Simulation summary

Neutral C in an interstitial position (C_i) in Ga3Se4 (space group P-43m) (28-atom cell) was studied in TM, where its mean density of states in a window of roughly ±0.4 eV centred on EF equals 0.269 states/eV per atom.